First-principles data

We ran PBEsol on orthorhombic titanium orthosilicate (TiSiO₄) in Cmmm and found that its mean electron mass is 0.81 m_e.
When Pb4Sn2Sb2O13 in Imm2 is calculated with PBEsol, the mean electron mass is 0.28 m_e.